Simulation summary

| crystal | space group | system | functional | IP [eV] |
|---|---|---|---|---|
| Sc3NO3 | P21/m | (010) surface, 6.3 Å film | PBEsol | 4.89 |